| crystal | symmetry | theory | energy of mixing from ZrB2 and AlB2 in the P6/mmm structure [meV/atom] |
|---|---|---|---|
| zirconium aluminum boride ZrAl<sub>2</sub>B<sub>6</sub> | R-3m | RPA@r2SCAN | 97.65 |